Simulation summary

MACE-MPA-0 (machine-learned potential) gives InGa5B2As8 (R3m) a Voigt–Reuss–Hill shear modulus of 31.23 GPa, an E_VRH of 81.28 GPa, a stiffness matrix element C11 of 113.8 GPa, a stiffness matrix element C12 of 49.65 GPa, a stiffness matrix element C13 of 38.72 GPa and a stiffness matrix element C33 of 132.8 GPa.
When VP (P63/mmc) is measured, the formation enthalpy is -255.2 kJ/mol, or -1.322 eV/atom (298 K, relative to red phosphorus). RPA@r2SCAN predicts that VP (I4₁md) has an E_f of -0.8 eV/atom.